Computed values

K3Au7 (Cmmm) / DFT-r2SCAN / V/N: 26.6 Å3/atom
tetragonal ZnMnAl4S8 (P-4, #81) / Boltzmann equation in r2SCAN+rVV10 / wave-like tunneling fraction of the lattice thermal conductivity at 300 K from the Boltzmann transport equation with r2SCAN: 1.00 % / average phonon linewidth-to-frequency ratio at 300 K from the Boltzmann transport equation with r2SCAN: 0.80 %
rhombohedral Mg4ZnS5 (R3m, #160) / DFT-HSE06 / BTE-calculated κ_latt in the direction of easiest heat flow at 300 K (DFT-HSE06): 20.11 W m⁻¹ K⁻¹
orthorhombic Tm6Pd2Al (Immm, #71) / DFT-r2SCAN / bulk modulus: 68 GPa